Calculated properties

When inverse spinel nickel aluminate (Imma, No. 74) is calculated with r2SCAN+U, the compression modulus is 226 GPa.
When strontium dialuminate (SrAl4O7) (C2/c, No. 15) is calculated with r2SCAN, the compression modulus is 114 GPa.
We ran r2SCAN on Ba2BiScO6 (Fm-3m) and found that its compression modulus is 138 GPa.
We ran r2SCAN+rVV10 on SmYbSe3 (Cmcm, No. 63) and found that its compression modulus is 67 GPa.
We ran r2SCAN on CaMg2Sn3 (Cmmm, No. 65) and found that its compression modulus is 47 GPa.
We ran r2SCAN on Ca3YPd8 (R3m, No. 160) and found that its compression modulus is 110 GPa.
We ran r2SCAN on Mg4IrPt3 (P4/mmm, No. 123) and found that its compression modulus is 142 GPa.
We ran r2SCAN on Fe6Ge2N (P4/mmm) and found that its compression modulus is 155 GPa.
We ran r2SCAN+rVV10 on C12H8CaN2O6 (P21/c, No. 14) and found that its compression modulus is 26 GPa.
We ran r2SCAN on InHf3N2 (P63/mmc, No. 194) and found that its compression modulus is 184 GPa.
When Pt2ScO6 (P-31m) is calculated with r2SCAN, the compression modulus is 185 GPa.
When Sr2MgAl3 (R-3m, No. 166) is calculated with r2SCAN, the compression modulus is 44 GPa.
We ran r2SCAN on HfTiRh (P4/nmm, No. 129) and found that its compression modulus is 164 GPa.
We ran r2SCAN on La3In5O12 (Ia-3d, No. 230) and found that its compression modulus is 131 GPa.
We ran r2SCAN on SrGaAl (P4/nmm) and found that its compression modulus is 42 GPa.
We ran r2SCAN+rVV10 on C5H4CdN10 (P-1) and found that its compression modulus is 16 GPa.
We ran r2SCAN on strontium lutetium oxide (SrLu2O4) (Fd-3m, No. 227) and found that its compression modulus is 125 GPa.
We ran r2SCAN on Zr4CoC2 (Cmcm, No. 63) and found that its compression modulus is 160 GPa.
When V2Ir3Zn (P4/mmm) is calculated with r2SCAN, the compression modulus is 255 GPa.
We ran r2SCAN+rVV10 on C2H8AgN2O4Re (P-1, No. 2) and found that its compression modulus is 23 GPa.
We ran r2SCAN on TiAu4 (I4/m, No. 87) and found that its compression modulus is 158 GPa.
When orthoenstatite-type magnesium metagermanate is calculated with r2SCAN, the compression modulus is 118 GPa. Experimentally, MgGeO3 (ilmenite, R-3) has a bulk modulus of 187 GPa (powder, isothermal, K' assumed 4, cubic anvil press XRD).
We ran r2SCAN on Hg2ZnS3 (Cmc21, No. 36) and found that its compression modulus is 64 GPa.
We ran r2SCAN on Y6CSe2S3 (C2/m, No. 12) and found that its compression modulus is 86 GPa.